Calculated properties

According to r²SCAN, Ba3NF3 [P21/m] has a B0 of 47 GPa.